gaseous CrI2 by ωB97M-V//PBE0-D3(BJ) -> electronic ground-state spin multiplicity 5
(111) face of bare copper, ordered monolayer of the carboxylic acid C3H6O2 (R-COOH → RCOO* + ½ H2, R = ethyl), molecular coverage 3.64 nm⁻², 1 per periodic cell by rev-vdW-DF2 -> mean number of adsorbate–substrate bonds 2 per molecule, mean molecule–substrate oxygen–copper bond distance 2.00 Å
Sc-doped polar orthorhombic HfO2 (Pca2₁) with Sc on 6.25% of cation sites and charge-compensating vacancies on 1.56% of O sites, ε_biax = 0%, (001) film, one Hf30Sc2O63 SQS, monodomain, axes: 1 long, 3 along P (P = 0 in fluorite) by r2SCAN+rVV10 (remark: not checked against measurements) -> e33 -1.25 C/m², e31 -1.36 C/m², e32 -1.34 C/m², e15 -0.20 C/m², e24 0.61 C/m²
gaseous CoBr(CO)3⁺, doublet, cation of: bromotricarbonylcobalt by ωB97X-D3(BJ) (remark: a ground state's spin is unsure) -> Co–Br distance 2.284 Å, smallest cobalt–carbon internuclear separation (central atom to ligand) 1.905 Å, maximum centre-to-ligand Co–C distance 1.913 Å, smallest ∠(Br–Co–C) 84 degrees, maximum Br-Co-C angle 180 degrees, smallest C–Co–C bond angle 96 degrees
gaseous GeMeBr2, name: dibromo(methyl)germanium by ωB97M-V//ωB97X-D3(BJ) -> contribution of germanium 4p atomic orbitals to the molecular orbital that loses an electron on vertical ionization 36 %, contribution of bromine 4p atomic orbitals to the molecular orbital that loses an electron on vertical ionization 31 %, contribution of germanium 4s atomic orbitals to the molecular orbital that loses an electron on vertical ionization 17 %, contribution of carbon 2p atomic orbitals to the molecular orbital that loses an electron on vertical ionization 9 %, rms radius of the orbital vacated by ionization without geometry relaxation 2.0 Å
InGaZnO4 (amorphous), In atom (bonded to 6 O; 3.65 Å from the defect) at an O vacancy holding one H (charge -1; as H on metal; the missing O was bonded to 1 In, 1 Ga and 2 Zn; nearest metals Ga at 1.7 Å, Zn at 2.0 Å, Zn at 2.4 Å, In at 3.1 Å and Ga at 3.2 Å) by r²SCAN (remark: not checked against measurements; a learned potential made the glass; it may ionize in a larger cell; metals trap two of the electrons, and in HSE06 such forms are almost never as stable as charge +1; without the cell's charged background, about 0.2 eV higher per unit of positive charge; with the core hole its sign may differ) -> In 1s XPS binding energy shift (initial-state approximation) referenced to the mean of all In sites in the defect-free film -0.42 eV, In 1s binding energy shift without final-state effects, relative to the same atom in the absence of the defect 0.05 eV
gas-phase dissociative electron attachment e⁻ + HfCl3(Me-amd) → HfCl3⁻ + Me-amd, Me-amd: N,N'-dimethylacetamidinato by PBE0-D3(BJ)//ωB97X-D3(BJ) (remark: not checked against measurements) -> 0 K thermochemical limit for the reaction 3.86 eV
gas-phase abstraction reaction of H atoms with SiHCl3 to give SiHCl2 and HCl by transition-state theory with Eckart tunneling on PBE0-D3(BJ)//ωB97X-D3(BJ) -> base-10 logarithm of the limiting high-pressure rate constant k∞ in cm³ molecule⁻¹ s⁻¹ at 100 °C -19.4, base-10 logarithm of the limiting high-pressure rate constant k∞ in cm³ molecule⁻¹ s⁻¹ at 200 °C -17.5, base-10 logarithm of the limiting high-pressure rate constant k∞ in cm³ molecule⁻¹ s⁻¹ at 300 °C -16.3, base-10 logarithm of the limiting high-pressure rate constant k∞ in cm³ molecule⁻¹ s⁻¹ at 400 °C -15.4